Calculated properties

Rh$_{12}$Zr$_2$Si$_7$ (P$\bar{3}$); r2SCAN; imaginary part of the interband dielectric function at 3 eV 12; imaginary part of the interband dielectric function at 5 eV 8.8
Sn$_3$SrBa (Cmcm); r2SCAN; imaginary part of the interband dielectric function at 3 eV 11; imaginary part of the interband dielectric function at 5 eV 5.9
PtNi$_2$Si (P4/mmm); r2SCAN; imaginary part of the interband dielectric function at 3 eV 12; imaginary part of the interband dielectric function at 5 eV 7.5
Zn$_2$CuPt$_3$ (P4/mmm); r2SCAN; imaginary part of the interband dielectric function at 3 eV 11; imaginary part of the interband dielectric function at 5 eV 5.6